Computed values

We ran r²SCAN with independent particles and HSE06's gap, at long wavelengths on sodium antimony disulfide (NaSbS2) in C2/m, no. 12 and found that its Δn(ω→0) in the IPA is 3.051 and its zero-frequency IPA refractive index n(0) is 4.23.
We ran r²SCAN with independent particles and HSE06's gap, at long wavelengths on ZrGe2O6 in Pbcn and found that its Δn(ω→0) in the IPA is 0.048 and its zero-frequency IPA refractive index n(0) is 2.02.
When TiV2O4 in P-1 is calculated with r²SCAN+U with independent particles and r²SCAN+U's gap, at long wavelengths, the Δn(ω→0) in the IPA is 1.517 and the zero-frequency IPA refractive index n(0) is 3.02.
When ordered Ga1.5Al0.5O3 in P-1, no. 2 is calculated with r²SCAN with independent particles and HSE06's gap, at long wavelengths, the Δn(ω→0) in the IPA is 0.018 and the zero-frequency IPA refractive index n(0) is 1.82.
We ran r²SCAN with independent particles and HSE06's gap, at long wavelengths on La3GaSe6 in Cmc2_1, no. 36 and found that its Δn(ω→0) in the IPA is 0.061 and its zero-frequency IPA refractive index n(0) is 2.56.
When AgZn2InTe4 in I-42m, no. 121 is calculated with r²SCAN with independent particles and HSE06's gap, at long wavelengths, the Δn(ω→0) in the IPA is 0.005 and the zero-frequency IPA refractive index n(0) is 2.84.
We ran r²SCAN with independent particles and HSE06's gap, at long wavelengths on CuHgInTe3 in Cc, no. 9 and found that its Δn(ω→0) in the IPA is 0.116 and its zero-frequency IPA refractive index n(0) is 3.28.
We ran r²SCAN+U with independent particles and r²SCAN+U's gap, at long wavelengths on monoclinic Gd2MoO6 and found that its Δn(ω→0) in the IPA is 0.107 and its zero-frequency IPA refractive index n(0) is 2.26.
When Bi3SbTe6 in R3m, no. 160 is calculated with r²SCAN with independent particles and HSE06's gap, at long wavelengths, the Δn(ω→0) in the IPA is 0.444 and the zero-frequency IPA refractive index n(0) is 4.73.
When AgNpSe2 in P2_1/c, no. 14 is calculated with r²SCAN with independent particles and HSE06's gap, at long wavelengths, the Δn(ω→0) in the IPA is 0.099 and the zero-frequency IPA refractive index n(0) is 2.95.
We ran r²SCAN+U with independent particles and r²SCAN+U's gap, at long wavelengths on AgCu6VMo5O24 in P1, no. 1 and found that its Δn(ω→0) in the IPA is 0.155 and its zero-frequency IPA refractive index n(0) is 2.41.
When AgIn3Sb2Te2 in P-4m2 is calculated with r²SCAN with independent particles and HSE06's gap, at long wavelengths, the Δn(ω→0) in the IPA is 0.018 and the zero-frequency IPA refractive index n(0) is 3.33.
When wolframite-type ScTaO4 in P2/c is calculated with r²SCAN with independent particles and HSE06's gap, at long wavelengths, the Δn(ω→0) in the IPA is 0.081 and the zero-frequency IPA refractive index n(0) is 2.08.
We ran an independent-particle absorption spectrum (r²SCAN, shifted to HSE06's gap) on delafossite copper gallium oxide in R-3m, no. 166 and found that its Δn(ω→0) in the IPA is 0.223, its spread of the absorption onset energy E_onset between polarisations is 0.05 eV, its zero-frequency IPA refractive index n(0) is 2.13, its electronic contribution to the relative permittivity at the independent-particle level is 4.55 and its calculated energy of the absorption threshold above the fundamental gap is 2.00 eV.
We ran r²SCAN+rVV10 with independent particles and HSE06's gap, at long wavelengths on CuSbS3 in R-3, no. 148 and found that its Δn(ω→0) in the IPA is 0.582 and its zero-frequency IPA refractive index n(0) is 3.26.
When scheelite-type strontium molybdate is calculated with r²SCAN with independent particles and HSE06's gap, at long wavelengths, the Δn(ω→0) in the IPA is 0.043 and the zero-frequency IPA refractive index n(0) is 1.95. In the lab, it shows a refractive index of 1.91 (at 589 nm).
When K2LiNbSe4 in Fddd is calculated with r²SCAN+rVV10 with independent particles and HSE06's gap, at long wavelengths, the Δn(ω→0) in the IPA is 0.081 and the zero-frequency IPA refractive index n(0) is 2.25.
We ran r²SCAN with independent particles and HSE06's gap, at long wavelengths on Sn2OF5 in C2/m, no. 12 and found that its Δn(ω→0) in the IPA is 0.056 and its zero-frequency IPA refractive index n(0) is 1.67.
We ran r²SCAN with independent particles and G0W0's gap, at long wavelengths on Ga4GeSb2Se in I-42m, no. 121 and found that its Δn(ω→0) in the IPA is 0.053 and its zero-frequency IPA refractive index n(0) is 3.66.
We ran r²SCAN with independent particles and HSE06's gap, at long wavelengths on BaNd2S4 in Pnma and found that its Δn(ω→0) in the IPA is 0.025 and its zero-frequency IPA refractive index n(0) is 2.39.
When nickel orthosilicate spinel is calculated with r²SCAN+U with independent particles and r²SCAN+U's gap, at long wavelengths, the Δn(ω→0) in the IPA is 0.005 and the zero-frequency IPA refractive index n(0) is 1.98. As measured, Ni2SiO4 (orthorhombic, Pnma) has a refractive index of 1.976 (at 589 nm, least principal value).
When CuNpS2 in P2_1/c, no. 14 is calculated with r²SCAN with independent particles and HSE06's gap, at long wavelengths, the Δn(ω→0) in the IPA is 0.182 and the zero-frequency IPA refractive index n(0) is 3.06.
We ran r²SCAN+rVV10 with independent particles and HSE06's gap, at long wavelengths on MgHgTe2 in R3m and found that its Δn(ω→0) in the IPA is 0.122 and its zero-frequency IPA refractive index n(0) is 2.82.
When In4Sb2S9 in P-3c1, no. 165 is calculated with r²SCAN+rVV10 with independent particles and HSE06's gap, at long wavelengths, the Δn(ω→0) in the IPA is 0.004 and the zero-frequency IPA refractive index n(0) is 3.15.